- Na2CdSnO4 [Pmn21]: r²SCAN+rVV10 volume per atom 16 Å³/atom
- BaAl$_2$O(BO$_3$)$_2$ [R32, #155]: r²SCAN mass density 3.02 g/cm^3, decomposition energy (negative if stable) 13 meV atom⁻¹, cohesive energy of the solid 6.52 eV per atom
- B-Ta$_2$O$_5$: HSE heat of formation -2.9 eV per atom; vs lab value: Ta2O5 (β): formation enthalpy -3.029 eV/atom (powder, 298.15 K, combustion bomb calorimetry)
- KGa$_2$Sn$_2$ [I4/mmm, #139]: r²SCAN spectral width of the hyperbolic region 1.03 eV, CIE 1976 a,b chroma 10, L* value 74, CIE a* 1, b* -10, smallest principal value of ħω_p 2.30 eV
- Mg$_6$Hg$_3$Ga$_2$ [Ibam, #72]: r²SCAN heat of formation -0.2 eV per atom
- Pb$_2$DyTaO$_6$ [Imm2, #44]: HSE (remark: 4f levels left out) calculated minimum vertical gap between the valence and conduction bands 1.43 eV
- Th$_2$RhAu [Fm-3m, #225]: r²SCAN volume per atom 24 Å³/atom
- NbSe2Cl2 [C2/m]: r²SCAN+rVV10 average in-plane m$_e$* 0.70 mₑ